Task: estimate the PBEsol result for a (100) film of In$_{8}$Se (about 11 Å thick, with Fe for the outermost In).
Answer: net moment 0.54 μB per atom

Q: What does PBEsol give for a Ti$_{6}$Ga$_{2}$C(111) slab (space group Fm$\bar{3}$m) (9.4 Å film)?
A: The net moment is 0.26 μB per atom.

Q: What does r2SCAN give for a Ti$_{2}$VGe$_{2}$(100) slab (space group P4/mbm) (13.1 Å film)?
A: The net moment is 0.37 μB per atom.

Task: estimate the MS-PBEl result for TaNb3Mn2Ru6 (space group I4mm).
Answer: net moment 0.74 μB per atom

Q: What does vdW-DF-cx give for Mn$_{2}$Ga$_{2}$Si (space group P$\bar{3}$m1)?
A: The net moment is 0.77 μB per atom.

Q: What does HISS give for the (110) surface of MnCo4Al5 (space group P4/mmm) (6.0 Å film)?
A: The net moment is 0.92 μB per atom.

Q: What does PBEsol give for a CaCo$_{2}$P$_{2}$(100) slab (space group I4/mmm) (7.6 Å film)?
A: The net moment is 0.00 μB per atom.

Q: What does HSE06 give for MnNiSn (space group F$\bar{4}$3m)?
A: The net moment is 1.35 μB per atom.